Simulation summary

According to r2SCAN, YSn5 [Cmmm] has a nearest neighbours (Sn–Sn) of 3.19 Å and a nearest neighbours (Y–Sn) of 3.19 Å.
According to r²SCAN+U shifted to the HSE06 gap, trigonal Cs₃SrNi₂F₉ [P3̄m1] has a refractive index at long wavelengths of 1.57, an electronic permittivity of 2.47, a refractive index at 589 nm of 1.58, a birefringence at long wavelengths of 0.001, a birefringence at 589 nm of 0.001 and a Abbe number of 77.
According to r2SCAN, orthorhombic Fe₅NiRh₆ [Cmmm] has a volume of 13.3 Å³/atom.
At the r2SCAN level, Ba2AuIn2 [C2/m] shows an electrons per atom (filled shells, In 5p) of 2.7 and a band centre from the Fermi level (filled shells, In 5p) of -1.64 eV.
According to r²SCAN+rVV10 shifted to the HSE06 gap, triclinic C₁₂H₃₀Cl₂N₂NiO₆ [P1̄] has an onset of direct absorption at 1 per μm of 6.55 eV, a calculated onset above band gap of 1.32 eV, an onset of direct absorption at 10 per μm of 6.78 eV, a direct absorption at 589 nm of 0.00 per μm and an efficiency of an ideal solar cell 0.5 μm thick by direct absorption of 0.0 %.
At the r²SCAN+rVV10 level, orthorhombic CaIn₂Se₄ [Cccm] shows a bulk over shear modulus of 2.00, a longitudinal sound speed of 3.50 km/s, a transverse sound speed of 1.91 km/s, a mean sound speed of 2.14 km/s, a Debye temperature of 211 K and a minimum lattice thermal conductivity of 0.45 W/(m K).
At the r2SCAN level, tetragonal MgPd₁₅In₄ [P4/mmm] shows an absorption of a small sphere in water (400 to 700 nm) of 17 μm²/μm³ and an absorption of a small sphere in water (700 to 1350 nm) of 5.2 μm²/μm³.
At the r2SCAN level, orthorhombic BiRhO₃ [Cmcm] shows an electrons per atom (filled shells, Bi 6s) of 1.8, a band centre from the valence band top (filled shells, Bi 6s) of -9.46 eV, an electrons per atom (filled shells, Bi 6p) of 1.3, a band centre from the valence band top (filled shells, Bi 6p) of -5.06 eV, an electrons per atom (filled shells, Rh 4d) of 7.3 and a band centre from the valence band top (filled shells, Rh 4d) of -2.63 eV.
At the r2SCAN level, triclinic Y₃CoIn [P1̄] shows a volume of 26.1 Å³/atom.
At the r²SCAN+rVV10 level, rhombohedral LiTlPb₂Br₆ [R3] shows a nearest neighbours (Li–Br) of 2.78 Å, a nearest neighbours (Pb–Br) of 2.97 Å and a nearest neighbours (Tl–Br) of 3.17 Å.
According to r²SCAN+rVV10, orthorhombic La₄SbAs₂ [Cmcm] has a log moment slope with log volume of 2.71 and a hydrostatic bulk modulus of 56.9 GPa.
At the r2SCAN level, orthorhombic Sc₂HfNi₃ [Cmmm] shows a mean Bader basin volume (Sc) of 11.0 Å³, a mean Bader basin volume (Hf) of 14.0 Å³ and a mean Bader basin volume (Ni) of 19.5 Å³.